short-circuited Pt(111)/wurtzite Al0.67Sc0.33N(0001)/Pt(111) capacitor, 8 cation planes thick, ordered alloy with zigzag chains of the rarer cation, fcc Pt strained to fit the film, abrupt single-domain model, with Al in place of the metal of the electrode's first plane at its top interface, at the top electrode; LDA on r2SCAN+rVV10 geometries (remark: the same calculation in r2SCAN+rVV10 missed its lab check; an electrode reconstructed; includes any change in the interface's bonding); ferroelectric modulation of the electron barrier height (polarisation away from minus towards the electrode) 0.72 eV
short-circuited MoN/wz-ZnO/MoN heterostructure (Mo-terminated electrodes, all layers (0001)-oriented), 8 cation planes thick, NiAs-type MoN strained to fit the film, single domain; LDA on r2SCAN+rVV10 geometries (remark: the same calculation in r2SCAN+rVV10 missed its lab check; an interface reacted; a band edge is near the Fermi level in r2SCAN+rVV10, so carriers may spill into the film; includes any change in the interface's bonding); ferroelectric modulation of the electron barrier height (polarisation away from minus towards the electrode) 0.25 eV
metal-ferroelectric-metal stack of (001)-oriented P4mm PbTiO3 and Ir(001) electrodes at zero bias, 16 cation planes thick, ending in TiO2 below and PbO above, fcc Ir strained to fit the film, abrupt single-domain model, at the bottom electrode; PBEsol on r2SCAN+rVV10 geometries (remark: the same calculation in r2SCAN+rVV10 missed its lab check; carriers spilled into the film in r2SCAN+rVV10, so barriers and fields reflect a pinned band edge, not the interface; includes any change in the interface's bonding); ferroelectric modulation of the electron barrier height (polarisation away from minus towards the electrode) 1.00 eV
W/o-ZrO2/W stack in short circuit ((001)-oriented Pca2_1 film, (110)-oriented metal), 8 cation planes thick, bcc W strained to fit the film, abrupt single-domain model, polarization counted from cubic fluorite, with 1/2 O removed and 1/2 F added for each outermost cation at its top interface, at the top electrode; PBEsol with a finer k-mesh on r2SCAN+rVV10 geometries (remark: the same calculation in r2SCAN+rVV10 missed its lab check; includes any change in the interface's bonding); ferroelectric modulation of the electron barrier height (polarisation away from minus towards the electrode) -0.11 eV
short-circuited TiN(111)/Hf0.5Zr0.5O2(001)/TiN(111) capacitor with a polar Pca2_1 film and Ti-terminated electrodes, 8 cation planes thick, ordered alloy, rock-salt TiN strained to fit the film, abrupt single-domain model, polarization counted from cubic fluorite, with Nb in place of the metal of the electrode's first plane at its top interface, at the bottom electrode; TASK on r2SCAN+rVV10 geometries (remark: the same calculation in r2SCAN+rVV10 missed its lab check; includes any change in the interface's bonding); ferroelectric modulation of the electron barrier height (polarisation away from minus towards the electrode) 0.76 eV
short-circuited CoSi2/o-Hf0.5Zr0.5O2/CoSi2 heterostructure (polar Pca2_1 phase, Si-terminated electrodes, all layers (001)-oriented), 8 cation planes thick, ordered alloy, fluorite-type CoSi2 strained to fit the film, abrupt single-domain model, polarization counted from cubic fluorite, with 1/2 O removed and 1/2 F added for each outermost cation at its top interface, at the bottom electrode; r2SCAN+rVV10 (remark: this method missed its lab check; the electrode is strained by up to 5.1%; includes any change in the interface's bonding); ferroelectric modulation of the electron barrier height (polarisation away from minus towards the electrode) 0.12 eV; effective screening length 0.009 angstrom
a shorted capacitor of polar (Pca21) Hf0.5Zr0.5O2 (001) on Ti-ended TiN(111) and under Pd(111), 8 cation planes thick, ordered alloy, rock-salt TiN and fcc Pd strained to fit the film, abrupt single-domain model, polarization counted from cubic fluorite, at the top electrode; PBEsol on r2SCAN+rVV10 geometries (remark: the same calculation in r2SCAN+rVV10 missed its lab check; the top electrode is strained by up to 5.4%; includes any change in the interface's bonding); ferroelectric modulation of the electron barrier height (polarisation away from minus towards the electrode) -1.21 eV
W/o-Hf0.5Zr0.5O2/W stack in short circuit ((001)-oriented Pca2_1 film, (110)-oriented metal), 8 cation planes thick, ordered alloy, bcc W strained to fit the film, abrupt single-domain model, polarization counted from cubic fluorite, with Mo in place of the metal of the electrode's first plane at its top interface, at the bottom electrode; PBEsol on r2SCAN+rVV10 geometries (remark: the same calculation in r2SCAN+rVV10 missed its lab check; includes any change in the interface's bonding); ferroelectric modulation of the electron barrier height (polarisation away from minus towards the electrode) -0.48 eV
a shorted capacitor of polar (Pca21) Hf0.5Zr0.5O2 (111) between Rh(111) electrodes, 6 cation planes thick, ordered alloy, fcc Rh strained to fit the film, abrupt single-domain model, polarization counted from cubic fluorite, with 1 O added for each outermost cation at its top interface, at the bottom electrode; RPBE on r2SCAN+rVV10 geometries (remark: the same calculation in r2SCAN+rVV10 missed its lab check; includes any change in the interface's bonding); ferroelectric modulation of the electron barrier height (polarisation away from minus towards the electrode) 0.02 eV
W/o-HfO2/W stack in short circuit ((001)-oriented Pca2_1 film, (110)-oriented metal), 8 cation planes thick, bcc W strained to fit the film, abrupt single-domain model, polarization counted from cubic fluorite, with 1/2 O added and 1/2 H added for each outermost cation at its top interface, at the bottom electrode; TASK on r2SCAN+rVV10 geometries (remark: the same calculation in r2SCAN+rVV10 missed its lab check; includes any change in the interface's bonding); ferroelectric modulation of the electron barrier height (polarisation away from minus towards the electrode) -0.60 eV
metal-ferroelectric-metal stack of (001)-oriented P4mm PbZr0.5Ti0.5O3 and Rh(001) electrodes at zero bias, film of 17 cation planes with PbO ends, ordered alloy supercell, fcc Rh electrodes strained to match it, single polarization domain; r2SCAN+rVV10 (remark: this method missed its lab check; the electrode is strained by up to 6.0%; an interface reacted; includes any change in the interface's bonding); ferroelectric modulation of the electron barrier height (polarisation away from minus towards the electrode) -0.08 eV; effective screening length -0.004 angstrom
metal-ferroelectric-metal stack of (001)-oriented P4mm PbZr0.5Ti0.5O3 and Ni(001) electrodes at zero bias, film of 17 cation planes with PbO ends, ordered alloy supercell, fcc Ni electrodes strained to match it, single polarization domain; LDA on r2SCAN+rVV10 geometries (remark: the same calculation in r2SCAN+rVV10 missed its lab check; an interface reacted; includes any change in the interface's bonding); ferroelectric modulation of the electron barrier height (polarisation away from minus towards the electrode) 0.19 eV
a shorted capacitor of polar (Pca21) HfO2 (111) between Ru(0001) electrodes, 6 cation planes thick, hcp Ru strained to fit the film, abrupt single-domain model, polarization counted from cubic fluorite, with 1/2 O removed and 1/2 N added for each outermost cation at its top interface, at the top electrode; RPBE on r2SCAN+rVV10 geometries (remark: the same calculation in r2SCAN+rVV10 missed its lab check; includes any change in the interface's bonding); ferroelectric modulation of the electron barrier height (polarisation away from minus towards the electrode) 0.10 eV
short-circuited Ir(111)/wurtzite Al0.86Sc0.14N(0001)/Ir(111) capacitor, 8-cation-layer monodomain film, zigzag-chain ordering of the minority cation, abrupt interfaces, face-centered cubic iridium strained to match; PBEsol on r2SCAN+rVV10 geometries (remark: the same calculation in r2SCAN+rVV10 missed its lab check; includes any change in the interface's bonding); ferroelectric modulation of the electron barrier height (polarisation away from minus towards the electrode) -0.30 eV
a shorted capacitor of polar (Pca21) HfO2 (001) between Al(111) electrodes, 8 cation planes thick, fcc Al strained to fit the film, abrupt single-domain model, polarization counted from cubic fluorite; RPBE on r2SCAN+rVV10 geometries (remark: the same calculation in r2SCAN+rVV10 missed its lab check; the electrode is strained by up to 7.3%; includes any change in the interface's bonding); ferroelectric modulation of the electron barrier height (polarisation away from minus towards the electrode) -0.19 eV
short-circuited IrO2(100)/Hf0.5Zr0.5O2(001)/IrO2(100) capacitor with a polar Pca2_1 film and O-terminated electrodes, 8 cation planes thick, ordered alloy, rutile IrO2 strained to fit the film, abrupt single-domain model, polarization counted from cubic fluorite, with 1/2 O added and 1/2 H added for each outermost cation at its top interface, at the bottom electrode; LDA on r2SCAN+rVV10 geometries (remark: the same calculation in r2SCAN+rVV10 missed its lab check; sensitive to spin; includes any change in the interface's bonding); ferroelectric modulation of the electron barrier height (polarisation away from minus towards the electrode) 1.84 eV
a shorted capacitor of polar (Pca21) Hf0.5Zr0.5O2 (111) between Pt(111) electrodes, 6 cation planes thick, ordered alloy, fcc Pt strained to fit the film, abrupt single-domain model, polarization counted from cubic fluorite, with W in place of all the outermost cations and 1 O added for each outermost cation at its top interface, at the top electrode; r2SCAN+rVV10 (remark: this method missed its lab check; an electrode reconstructed; sensitive to spin; includes any change in the interface's bonding); ferroelectric modulation of the electron barrier height (polarisation away from minus towards the electrode) 0.40 eV; effective screening length 0.064 angstrom
Ir/o-HfO2/Ir stack in short circuit ((001)-oriented Pca2_1 film, (111)-oriented metal), thickness 8 cation planes, fcc-Ir strained in plane to the ferroelectric, atomically sharp interfaces, monodomain, polarization with respect to the cubic fluorite phase; PBEsol on r2SCAN+rVV10 geometries (remark: the same calculation in r2SCAN+rVV10 missed its lab check; the electrode is strained by up to 6.4%; includes any change in the interface's bonding); ferroelectric modulation of the electron barrier height (polarisation away from minus towards the electrode) -0.29 eV
metal-ferroelectric-metal stack of (001)-oriented P4mm PbZr0.5Ti0.5O3 and V(001) electrodes at zero bias, 16 cation planes thick, ending in (Zr,Ti)O2 below and PbO above, ordered alloy, bcc V strained to fit the film, single domain, at the bottom electrode; LDA on r2SCAN+rVV10 geometries (remark: the same calculation in r2SCAN+rVV10 missed its lab check; the electrode is strained by up to 5.3%; a band edge is near the Fermi level in r2SCAN+rVV10, so carriers may spill into the film; an interface reacted; carriers spilled into the film in r2SCAN+rVV10, so barriers and fields reflect a pinned band edge, not the interface; includes any change in the interface's bonding); ferroelectric modulation of the electron barrier height (polarisation away from minus towards the electrode) 0.36 eV
short-circuited NiSi2/o-ZrO2/NiSi2 heterostructure (polar Pca2_1 phase, Si-terminated electrodes, all layers (001)-oriented), t_FE = 8 cation layers, NiSi2 (fluorite type) strained to match the FE, single domain, abrupt electrode/FE interfaces, P = 0 for cubic fluorite; r2SCAN+rVV10 (remark: this method missed its lab check; the electrode is strained by up to 5.8%; an electrode reconstructed; includes any change in the interface's bonding); ferroelectric modulation of the electron barrier height (polarisation away from minus towards the electrode) 0.10 eV; effective screening length 0.008 angstrom
a shorted capacitor of wurtzite Al0.67Sc0.33N (0001) on Mo(110) and under Ru(0001), 8 cation planes thick, ordered alloy with zigzag chains of the rarer cation, bcc Mo and hcp Ru strained to fit the film, abrupt single-domain model, at the top electrode; RPBE on r2SCAN+rVV10 geometries (remark: the same calculation in r2SCAN+rVV10 missed its lab check; includes any change in the interface's bonding); ferroelectric modulation of the electron barrier height (polarisation away from minus towards the electrode) -0.06 eV
short-circuited TiN(111)/ZrO2(001)/TiN(111) capacitor with a polar Pca2_1 film and Ti-terminated electrodes, 8 cation planes thick, rock-salt TiN strained to fit the film, abrupt single-domain model, polarization counted from cubic fluorite, with 1/2 O removed for each outermost cation at its top interface, at the bottom electrode; LDA on r2SCAN+rVV10 geometries (remark: the same calculation in r2SCAN+rVV10 missed its lab check; a band edge is near the Fermi level in r2SCAN+rVV10, so carriers may spill into the film; electrons in the film probably pin an interface's barrier; includes any change in the interface's bonding); ferroelectric modulation of the electron barrier height (polarisation away from minus towards the electrode) 0.18 eV
short-circuited TaN(111)/Hf0.5Zr0.5O2(001)/TaN(111) capacitor with a polar Pca2_1 film and Ta-terminated electrodes, 8 cation planes thick, ordered alloy, rock-salt TaN strained to fit the film, abrupt single-domain model, polarization counted from cubic fluorite, with 1/2 F added for each outermost cation at its top interface, at the top electrode; LDA on r2SCAN+rVV10 geometries (remark: the same calculation in r2SCAN+rVV10 missed its lab check; an electrode reconstructed; includes any change in the interface's bonding); ferroelectric modulation of the electron barrier height (polarisation away from minus towards the electrode) 0.41 eV
Mo/o-Hf0.5Zr0.5O2/Mo stack in short circuit ((001)-oriented Pca2_1 film, (110)-oriented metal), 8 cation planes thick, ordered alloy, bcc Mo strained to fit the film, abrupt single-domain model, polarization counted from cubic fluorite, with 1/2 O added for each outermost cation at its top interface, at the bottom electrode; RPBE on r2SCAN+rVV10 geometries (remark: the same calculation in r2SCAN+rVV10 missed its lab check; includes any change in the interface's bonding); ferroelectric modulation of the electron barrier height (polarisation away from minus towards the electrode) 0.06 eV
a shorted capacitor of polar (Pca21) Hf0.5Zr0.5O2 (001) between RuAl(110) electrodes, 8 cation planes thick, ordered alloy, CsCl-type RuAl strained to fit the film, abrupt single-domain model, polarization counted from cubic fluorite, with 1/2 O added for each outermost cation at its top interface, at the bottom electrode; PBEsol with a finer k-mesh on r2SCAN+rVV10 geometries (remark: the same calculation in r2SCAN+rVV10 missed its lab check; includes any change in the interface's bonding); ferroelectric modulation of the electron barrier height (polarisation away from minus towards the electrode) -0.07 eV
shorted capacitor of wurtzite Al0.67Sc0.33N (0001) on Pt(111) and under Ti(0001), 8 cation planes thick, ordered alloy with zigzag chains of the rarer cation, fcc Pt and hcp Ti strained to fit the film, single domain, at the bottom electrode; TASK on r2SCAN+rVV10 geometries (remark: the same calculation in r2SCAN+rVV10 missed its lab check; an electrode reconstructed; an interface reacted; includes any change in the interface's bonding); ferroelectric modulation of the electron barrier height (polarisation away from minus towards the electrode) -0.80 eV
short-circuited Nb(111)/wurtzite AlN(0001)/Nb(111) capacitor, single-domain slab with 8 cation planes, bcc niobium strained to fit it, atomically abrupt interfaces; LDA on r2SCAN+rVV10 geometries (remark: the same calculation in r2SCAN+rVV10 missed its lab check; an electrode reconstructed; includes any change in the interface's bonding); ferroelectric modulation of the electron barrier height (polarisation away from minus towards the electrode) -0.17 eV
short-circuited MoSi2/o-Hf0.5Zr0.5O2/MoSi2 heterostructure (polar Pca2_1 phase, Si-terminated electrodes, all layers (001)-oriented), 8 cation planes thick, ordered alloy, tetragonal MoSi2 strained to fit the film, abrupt single-domain model, polarization counted from cubic fluorite; LDA on r2SCAN+rVV10 geometries (remark: the same calculation in r2SCAN+rVV10 missed its lab check; includes any change in the interface's bonding); ferroelectric modulation of the electron barrier height (polarisation away from minus towards the electrode) -0.90 eV
Ru/o-ZrO2/Ru stack in short circuit ((111)-oriented Pca2_1 film, (0001)-oriented metal), 6 cation planes thick, hcp Ru strained to fit the film, abrupt single-domain model, polarization counted from cubic fluorite, with 1/2 F added for each outermost cation at its top interface, at the bottom electrode; PBEsol on r2SCAN+rVV10 geometries (remark: the same calculation in r2SCAN+rVV10 missed its lab check; rough, as the potential in the film isn't linear; includes any change in the interface's bonding); ferroelectric modulation of the electron barrier height (polarisation away from minus towards the electrode) -0.14 eV
a shorted capacitor of tetragonal (P4mm) PbZr0.5Ti0.5O3 (001) between Ru(0001) electrodes, 11 cation planes thick, ending in PbO, ordered alloy, hcp Ru strained to fit the film, single domain; PBEsol with a finer k-mesh on r2SCAN+rVV10 geometries (remark: the same calculation in r2SCAN+rVV10 missed its lab check; an interface reacted; includes any change in the interface's bonding); ferroelectric modulation of the electron barrier height (polarisation away from minus towards the electrode) -0.58 eV
short-circuited W(110)/wurtzite Ga0.67Sc0.33N(0001)/W(110) capacitor, thickness 8 cation planes, ordered alloy, minority cation in zigzag chains, electrode bcc W strained to match the film, single polar domain; PBEsol on r2SCAN+rVV10 geometries (remark: the same calculation in r2SCAN+rVV10 missed its lab check; an interface reacted; includes any change in the interface's bonding); ferroelectric modulation of the electron barrier height (polarisation away from minus towards the electrode) -0.62 eV
a shorted capacitor of wurtzite Zn0.67Mg0.33O (0001) between Hf(0001) electrodes, 8 cation planes thick, ordered alloy with zigzag chains of the rarer cation, hcp Hf strained to fit the film, single domain; r2SCAN+rVV10 (remark: this method missed its lab check; an interface reacted; a band edge is near the Fermi level in r2SCAN+rVV10, so carriers may spill into the film; includes any change in the interface's bonding); ferroelectric modulation of the electron barrier height (polarisation away from minus towards the electrode) -0.21 eV; effective screening length -0.011 angstrom